Task: estimate the r2SCAN meta-GGA result for Bi substituting for Sb (site 2 of 3) in In5AlSb6 [P-4m2] (1 in 24).
Answer: substitution energy 0.43 eV